Zr2Ta3C2N3 [I4mm] | GGA-PBE | formation enthalpy: -1.0 eV per atom
TiN | RPBE | C44: 157.9 GPa; vs measured: C44 163 GPa (cubic)
ordered Ba0.8Ca0.2CrO3 [P4/m, tetragonal] | r²SCAN | magnetic moment per atom: 0.4 μB/atom
Ta3N5 [Imm2, orthorhombic], -1.5% biaxial strain in the (001) plane | r²SCAN | cell length a: 3.377 Å | b-axis lattice constant: 10.47 Å | unit-cell parameter c: 5.096 Å | ρ_calc: 11.29 g cm⁻³ | average nearest-neighbor distance ⟨d_NN⟩: 2.011 Å | shortest bond length from N to its first coordination sphere: 1.979 Å; vs measured: unstrained Ta3N5 (Ti3O5 type, C2/m): density 10.04 g/cm³ (calculated from lattice constants, electron diffraction)
Pb3S2Se [P-3m1, trigonal] | SevenNet-0 (machine-learned potential) | bulk modulus: 47 GPa
ordered MnZr0.5Ti0.5O3 [R3, rhombohedral] | LDA+U | magnetic moment per atom: 0.0 μB/atom
ordered Sn0.5Si0.5 [F-43m, cubic], -1.5% biaxial strain in the (111) plane | PBE+D3 | calculated E_g^dir: 0.652 eV
K2VCrF8 [P2/c, monoclinic] | PBE+U | cell volume per atom: 15 A^3/atom
CdZnTi2O6 [R3], +1% biaxial strain in the (0001) plane | LDA | calculated bandgap: 3.1 eV
ordered FeS0.25Te0.75 [P4mm, tetragonal] | PET-OMat-S (machine-learned potential) (remark: doubtful: it includes the strain energy of another functional's geometry) | formation enthalpy: -0.2 eV per atom
GeMoN2F4 [Amm2, orthorhombic] | mBJ (remark: doubtful) | hole conductivity effective mass (directional harmonic mean): 5.091 m₀
L21 Ni2MnGa, +0.75% uniaxial strain along [111] | GGA-PBE | DOS within ~0.2 eV of E_F: 0.678 states/eV per atom | Fermi-surface average of v_F: 4.235 10⁵ m/s | DOS spin polarization near E_F: -33.22 % | largest local spin magnetic moment μ_spin: 3.228 μB; vs measured: unstrained Ni2MnGa (L2_1 austenite, Fm-3m): ordered moment 3.84 μB (for Mn, neutron diffraction)